## gaseous Al(EtCp), name: (ethylcyclopentadienyl)aluminium
B2GP-PLYP-D3(BJ)//ωB97X-D3(BJ) results
remark: not checked against measurements
vertical ionisation energy (VIE): 7.70 eV
adiabatic ionization energy: 7.37 eV

## gaseous Rh(acac)3, name: tris(acetylacetonato)rhodium
r²SCAN-D4//ωB97X-D3(BJ) results
remark: not checked against measurements
vertical ionisation energy (VIE): 6.94 eV
adiabatic ionization energy: 6.97 eV
EA (adiabatic): 0.43 eV
first VDE of the corresponding monoanion: 1.69 eV

## gaseous NHBr, name: bromohydridonitrogen
ωB97M-V//ωB97X-D3(BJ) results
remark: not checked against measurements
vertical ionisation energy (VIE): 10.40 eV
vertical electron affinity (VEA): 1.24 eV
EA_ad (anion is a loosely bound fragment complex): 1.60 eV
vertical detachment energy of the anion (weakly bound fragments): 3.76 eV

## gaseous RuF3(OH), name: trifluoro(hydroxo)ruthenium
B2GP-PLYP-D3(BJ)//ωB97X-D3(BJ) results
remark: not checked against measurements; a ground state's spin is unsure
vertical ionisation energy (VIE): 12.08 eV
adiabatic ionization energy: 10.39 eV
vertical electron affinity (VEA): 3.63 eV
EA (adiabatic): 3.97 eV

## gaseous BMeBr2, name: dibromo(methyl)borane
B2GP-PLYP-D3(BJ)//ωB97X-D3(BJ) results
vertical ionisation energy (VIE): 10.41 eV
adiabatic ionization energy: 10.06 eV

## gaseous GeH3(OSiMe3), name: (trimethylsiloxy)germane
B2GP-PLYP-D3(BJ)//ωB97X-D3(BJ) results
remark: not checked against measurements
vertical ionisation energy (VIE): 9.99 eV
adiabatic ionization energy: 9.02 eV

## gaseous HfH3, name: hafnium trihydride
B2GP-PLYP-D3(BJ)//ωB97X-D3(BJ) results
remark: not checked against measurements
vertical ionisation energy (VIE): 7.74 eV
adiabatic ionization energy: 7.31 eV
vertical electron affinity (VEA): 0.33 eV

## gaseous SiF(NMe2), name: (dimethylamido)fluorosilicon
B2GP-PLYP-D3(BJ)//ωB97X-D3(BJ) results
remark: not checked against measurements
vertical ionisation energy (VIE): 9.24 eV
adiabatic ionization energy: 8.77 eV

## gaseous GeH3(OiPr), name: isopropoxygermane
ωB97M-V//ωB97X-D3(BJ) results
remark: not checked against measurements
vertical ionisation energy (VIE): 9.78 eV
adiabatic ionization energy: 9.20 eV

## gaseous BF3(PMe3), name: trifluoro(trimethylphosphine)boron
r²SCAN-D4//ωB97X-D3(BJ) results
remark: not checked against measurements
vertical ionisation energy (VIE): 9.74 eV
adiabatic ionization energy (cation is a weakly bound complex of fragments): 8.14 eV

## gaseous GeH3(NEt2), name: (diethylamino)germane
ωB97M-V//ωB97X-D3(BJ) results
remark: not checked against measurements
vertical ionisation energy (VIE): 8.05 eV
adiabatic ionization energy: 7.51 eV

## gaseous WHCl2, name: dichlorohydridotungsten
B2GP-PLYP-D3(BJ)//ωB97X-D3(BJ) results
remark: not checked against measurements
vertical ionisation energy (VIE): 8.30 eV
adiabatic ionization energy: 8.03 eV
vertical electron affinity (VEA): 1.34 eV
EA (adiabatic): 1.71 eV
first VDE of the corresponding monoanion: 2.17 eV

## gaseous Mg(SiH3)Cl, name: chloro(silyl)magnesium
PBE0-D3(BJ)//ωB97X-D3(BJ) results
remark: not checked against measurements
vertical ionisation energy (VIE): 9.56 eV
adiabatic ionization energy: 8.88 eV
vertical electron affinity (VEA): 0.22 eV
EA (adiabatic): 0.94 eV
first VDE of the corresponding monoanion: 1.56 eV

## gaseous ZnCl(OPh), name: chloro(phenoxo)zinc
B2GP-PLYP-D3(BJ)//ωB97X-D3(BJ) results
remark: not checked against measurements
vertical ionisation energy (VIE): 8.35 eV
adiabatic ionization energy: 8.09 eV
vertical electron affinity (VEA): 0.16 eV
EA (adiabatic): 1.18 eV
first VDE of the corresponding monoanion: 2.59 eV

## gaseous Mo(EtCp)2, name: bis(ethylcyclopentadienyl)molybdenum
r²SCAN-D4//ωB97X-D3(BJ) results
vertical ionisation energy (VIE): 5.75 eV
adiabatic ionization energy: 5.63 eV

## gaseous BOF, name: fluorooxoboron
ωB97M-V//ωB97X-D3(BJ) results
remark: not checked against measurements
vertical ionisation energy (VIE): 13.38 eV
adiabatic ionization energy: 12.91 eV

## gaseous Ge(NH2)2, name: diamidogermanium
PBE0-D3(BJ)//ωB97X-D3(BJ) results
remark: not checked against measurements
vertical ionisation energy (VIE): 9.03 eV
adiabatic ionization energy: 8.54 eV

## gaseous AlH3, name: aluminium trihydride
CCSD(T)//ωB97X-D3(BJ) results
vertical ionisation energy (VIE): 11.44 eV
adiabatic ionization energy: 10.46 eV

## gaseous MoO2Cl, name: chlorodioxomolybdenum
PBE0-D3(BJ)//ωB97X-D3(BJ) results
remark: not checked against measurements
vertical ionisation energy (VIE): 9.68 eV
adiabatic ionization energy: 9.35 eV
vertical electron affinity (VEA): 2.08 eV

## gaseous SiBrI2, name: bromodiiodosilyl radical
PBE0-D3(BJ)//ωB97X-D3(BJ) results
remark: not checked against measurements
vertical ionisation energy (VIE): 8.22 eV
vertical electron affinity (VEA): 2.21 eV
EA (adiabatic): 3.08 eV
first VDE of the corresponding monoanion: 3.60 eV

## gaseous RuO2H, name: hydridodioxoruthenium
ωB97M-V//ωB97X-D3(BJ) results
remark: not checked against measurements
vertical ionisation energy (VIE): 10.69 eV
vertical electron affinity (VEA): 2.70 eV
EA (adiabatic): 2.98 eV
first VDE of the corresponding monoanion: 3.03 eV

## gaseous Si(OH)2, name: dihydroxosilicon
CCSD(T)//ωB97X-D3(BJ) results
remark: not checked against measurements
vertical ionisation energy (VIE): 9.77 eV
adiabatic ionization energy: 9.14 eV

## gaseous TeF3, name: tellurium trifluoride
B2GP-PLYP-D3(BJ)//ωB97X-D3(BJ) results
remark: not checked against measurements
vertical ionisation energy (VIE): 10.58 eV
adiabatic ionization energy: 8.47 eV
vertical electron affinity (VEA): 2.65 eV
first VDE of the corresponding monoanion: 3.18 eV

## gaseous ZnCl2(AsH3), name: (arsine)dichlorozinc
PBE0-D3(BJ)//ωB97X-D3(BJ) results
remark: not checked against measurements
vertical ionisation energy (VIE): 10.01 eV
vertical electron affinity (VEA): 0.27 eV
EA (adiabatic): 0.92 eV
first VDE of the corresponding monoanion: 2.28 eV

## gaseous InCl(OMe), name: chloro(methoxo)indium
r²SCAN-D4//ωB97X-D3(BJ) results
remark: not checked against measurements
vertical ionisation energy (VIE): 8.63 eV
adiabatic ionization energy: 7.89 eV
vertical electron affinity (VEA): 2.20 eV
EA (adiabatic): 2.83 eV
first VDE of the corresponding monoanion: 3.17 eV

## gaseous TeH(OMe), name: hydrido(methoxo)tellurium
CCSD(T)//ωB97X-D3(BJ) results
remark: not checked against measurements
vertical ionisation energy (VIE): 8.64 eV
adiabatic ionization energy: 8.34 eV
EA (adiabatic): 0.67 eV
first VDE of the corresponding monoanion: 1.51 eV

## gaseous MoCl3(NEtMe), name: trichloro(ethylmethylamido)molybdenum
B2GP-PLYP-D3(BJ)//ωB97X-D3(BJ) results
remark: not checked against measurements; spin-contaminated
vertical ionisation energy (VIE): 7.99 eV
adiabatic ionization energy: 7.42 eV

## gaseous IrCl(CO), name: carbonylchloroiridium
r²SCAN-D4//ωB97X-D3(BJ) results
remark: not checked against measurements
vertical ionisation energy (VIE): 9.66 eV
adiabatic ionization energy: 9.15 eV
vertical electron affinity (VEA): 3.08 eV
EA (adiabatic): 3.26 eV
first VDE of the corresponding monoanion: 3.33 eV

## gaseous Ni(CO)4, name: tetracarbonylnickel
ωB97M-V//ωB97X-D3(BJ) results
remark: not checked against measurements; unsure, as CCSD(T) disagrees; the double hybrid and the other functionals disagree
vertical ionisation energy (VIE): 8.40 eV

## gaseous PPhCl2, name: dichloro(phenyl)phosphine
ωB97M-V//ωB97X-D3(BJ) results
remark: not checked against measurements
vertical ionisation energy (VIE): 9.48 eV
adiabatic ionization energy: 8.66 eV
vertical electron affinity (VEA): 0.00 eV
EA (adiabatic): 1.04 eV
first VDE of the corresponding monoanion: 3.48 eV

## gaseous BHMe, name: hydrido(methyl)boron
PBE0-D3(BJ)//ωB97X-D3(BJ) results
remark: not checked against measurements
vertical ionisation energy (VIE): 8.11 eV
EA (adiabatic): -0.13 eV
first VDE of the corresponding monoanion: 0.13 eV

## gaseous FeCp, name: (cyclopentadienyl)iron
CCSD(T)//ωB97X-D3(BJ) results
remark: a ground state's spin is unsure
vertical ionisation energy (VIE): 6.93 eV
adiabatic ionization energy: 6.72 eV